First-principles data

According to r2SCAN meta-GGA, Hf1 Se4 Ta2 (C2/m, No. 12) has a density of states within about 0.2 eV of the Fermi level of 0.464 states/eV per atom.
According to GGA-PBEsol, Al (R-3m, No. 166) (under 5 GPa pressure) has a density of states within about 0.2 eV of the Fermi level of 0.392 states/eV per atom, a mean Fermi velocity of 12.96 10⁵ m/s and an enthalpy relative to the bcc structure of -86.86 meV/atom.
At the r2SCAN meta-GGA level, Ru1 Ta2 (C2/m, No. 12) (uniaxial [100] strain of +2.4%) shows a density of states within about 0.2 eV of the Fermi level of 0.625 states/eV per atom, an energy relative to the unstrained cell of 5.550 meV/atom and a uniaxial stress, positive in tension of 4.535 GPa.
At the HSE06 hybrid DFT level, As1 Bi3 Ga4 (R3m, No. 160) shows a density of states within about 0.2 eV of the Fermi level of 0.039 states/eV per atom.
At the r2SCAN meta-GGA level, Hf1 In2 Rh4 Si1 (P4/mmm, No. 123) (+1% biaxial strain parallel to (001)) shows a density of states within about 0.2 eV of the Fermi level of 0.499 states/eV per atom, an energy relative to the unstrained cell of 1.756 meV/atom and a mean in-plane stress, positive in tension of 1.811 GPa.
According to GGA-PBEsol, Ga2 In1 Mg3 Pd2 Ru1 (Amm2, No. 38) has a density of states within about 0.2 eV of the Fermi level of 0.371 states/eV per atom, a shear modulus (Hill average) of 40.10 GPa, a Young's modulus (Hill average) of 106.2 GPa, a Poisson's ratio (Hill average) of 0.324, a longitudinal speed of sound in a polycrystal of 4.662 km/s and a transverse speed of sound in a polycrystal of 2.378 km/s.
At the GGA-PBEsol level, Al1 In3 Sb4 (P2/m, No. 10) ([100]–[010] shear strain: +2.4%) shows a density of states within about 0.2 eV of the Fermi level of 0.598 states/eV per atom, an energy relative to the unstrained cell of 1.123 meV/atom and a shear stress of 0.542 GPa.
At the SCAN level, Ag1 Ni1 Pt2 Si4 (Pm, No. 6) (+3% biaxial strain parallel to (001)) shows a density of states within about 0.2 eV of the Fermi level of 0.311 states/eV per atom.
At the GGA-PBEsol level, Ti4WCu3 (P4/mmm) shows a density of states within about 0.2 eV of the Fermi level of 1.000 states/eV per atom, a spin polarisation near the Fermi level of -0.26 % and a largest spin moment on one atom of 0.487 μB.
According to GGA-PBEsol, Cu1 Ta9 (Cmmm, No. 65) has a density of states within about 0.2 eV of the Fermi level of 1.195 states/eV per atom.
At the OFR2 level, Ga1 Pt6 Sn1 (Fm-3m, No. 225) (under 3 GPa pressure) shows a density of states within about 0.2 eV of the Fermi level of 0.489 states/eV per atom.
At the r2SCAN meta-GGA level, Al1 La1 Zn3 (I4mm, No. 107) (under 8 GPa pressure) shows a density of states within about 0.2 eV of the Fermi level of 0.384 states/eV per atom.
At the GGA-PBEsol level, Si5GeSn4 (R3m) (+0.5% biaxial strain in the (10-10) plane) shows a density of states within about 0.2 eV of the Fermi level of 0.027 states/eV per atom, an energy relative to the unstrained cell of 0.484 meV/atom and a mean in-plane stress, positive in tension of 0.654 GPa.
At the HSE06 hybrid DFT level, Al4 Nb1 Ni2 Pt1 (R3m, No. 160) shows a density of states within about 0.2 eV of the Fermi level of 0.294 states/eV per atom.
According to rVV10, Fe2CrCSn (P4/mmm) (+2% biaxial strain in the (001) plane, other dimensions held) has a density of states within about 0.2 eV of the Fermi level of 0.753 states/eV per atom, a spin polarisation near the Fermi level of -38.32 %, a largest spin moment on one atom of 1.533 μB, a magnetocrystalline anisotropy (positive for an easy axis) of 0.049 meV/atom, a magnetocrystalline anisotropy per volume (positive for an easy axis) of 0.627 MJ/m³ and an orbital moment of the most magnetic element of 0.038 μB.
According to vdW-DF-C09, V3PbC (Cmcm) (on the lattice of V3GeC) has a density of states within about 0.2 eV of the Fermi level of 0.684 states/eV per atom.